Calculated properties

Sr4ZnIn (space group P4/mmm), uniaxial strain ε = +1.2% along [001]
functional: SevenNet-0 (machine-learned potential)
remark: without LO-TO splitting
highest zone-center phonon: 86 cm-1